DFT results

Calculations on spinel magnesium indium oxide [Fd3̄m, No. 227] with r2SCAN yield a ρ of 5.90 g/cm3, an energy above the convex hull of competing phases of 39 meV per atom and a cohesive energy of 4.69 eV per atom.
Calculations on orthorhombic SbOF (antimony(III) oxyfluoride) [P2₁2₁2₁, No. 19] with r2SCAN+D4 yield a ρ of 5.21 g/cm3 and an energy above the convex hull of competing phases of 27 meV per atom.
With r2SCAN, we obtain for Zr2O [P-31m] a ρ of 6.91 g/cm3, an energy above the convex hull of competing phases of -3 meV per atom, a cohesive energy of 6.73 eV per atom and a D(EF) of 0.33 per eV per atom.
Calculations on orthorhombic BaSm₂PdO₅ [Pnma, No. 62] with r2SCAN yield a ρ of 7.62 g/cm3.
With PBEsol, we obtain for tetragonal LiCa₃La₃Mg₆Au₈Te₆ [P4/nmm, No. 129] a ρ of 7.87 g/cm3, an energy above the convex hull of competing phases of 37 meV per atom and a D(EF) of 0.29 per eV per atom.
With r2SCAN, we obtain for La2Ti4O11 [P321] a ρ of 5.41 g/cm3 and a cohesive energy of 6.83 eV per atom.
With r2SCAN+D4, we obtain for orthorhombic SbTeI (antimony telluroiodide) [Pnma, No. 62] a ρ of 5.76 g/cm3 and an energy above the convex hull of competing phases of -24 meV per atom. In the lab, it shows a density of 5.96 g/cm³ (298 K, X-ray).
With r2SCAN+rVV10, we obtain for SnGeS2 [Cmcm] a ρ of 3.92 g/cm3, an energy above the convex hull of competing phases of 141 meV per atom and a cohesive energy of 3.69 eV per atom.
Calculations on LaNiGa2 [Cmcm] with r2SCAN yield a ρ of 7.08 g/cm3, an energy above the convex hull of competing phases of 8 meV per atom, a cohesive energy of 4.23 eV per atom and a D(EF) of 0.76 per eV per atom.
Calculations on orthorhombic Mg₂GeSe₄ [Pnma, No. 62] with r2SCAN yield a ρ of 4.33 g/cm3, an energy above the convex hull of competing phases of -14 meV per atom and a cohesive energy of 3.48 eV per atom.
Calculations on SrCa3Sb4S8F4 [P1] with r2SCAN+rVV10 yield a ρ of 3.99 g/cm3, an energy above the convex hull of competing phases of 1 meV per atom and a cohesive energy of 4.36 eV per atom.
With r2SCAN, we obtain for orthorhombic V₅B₆ [Cmmm, No. 65] a ρ of 5.59 g/cm3, an energy above the convex hull of competing phases of 4 meV per atom, a cohesive energy of 6.39 eV per atom and a D(EF) of 0.34 per eV per atom.